First-principles data

1. monoclinic ZrO2 [P21/c], N on O's site, charge 0, spin 1/2, on the O site with 3 Zr at a mean 2.09 Å, about C1 symmetry, nucleus: Zr with 6 O at 2.05 to 2.27 Å and 1 N at 2.12 Å, 2.12 Å from the atom with the most spin: HSE06 (remark: this charge is never the stable one; the isotropic part is numerically unsure by about 3 MHz; the isotropic part lacks core polarization) ⁹¹Zr Fermi contact term A_iso 13.4 MHz
2. HfZrO4 (HZO) [Pc], Vac_Hf center, polar orthorhombic phase, Hf and Zr in alternate (001) planes, charge -1, spin 1/2, about C1 symmetry, nucleus: Zr with 7 O at 2.07 to 2.42 Å, 3.26 Å from the atom with the most spin: PBEsol on HSE06 geometries (remark: the state is in doubt; the isotropic part is numerically unsure by about 3 MHz; the isotropic part lacks core polarization) ⁹¹Zr Fermi contact term A_iso 3.67 MHz